DFT results

Q: What does r2SCAN meta-GGA give for Rb2Sc2Bi2S (I4/mmm) (in the Cs2Sc2Bi2S lattice)?
A: The DOS near EF (about ±0.2 eV) is 0.199 states/eV per atom.

Task: estimate the r2SCAN+D3(BJ) result for GaSb2Se (R3m).
Answer: DOS near EF (about ±0.2 eV) 0.377 states/eV per atom and average band velocity magnitude at EF 5.708 10⁵ m/s

Task: estimate the DFT (PBEsol) result for Pt5Cu (P-62m).
Answer: DOS near EF (about ±0.2 eV) 1.587 states/eV per atom and relative energy vs. the Cmmm polymorph 88.99 meV atom⁻¹

Q: What does r2SCAN meta-GGA give for Y4AuAl3 (Pmm2)?
A: The DOS near EF (about ±0.2 eV) is 0.785 states/eV per atom.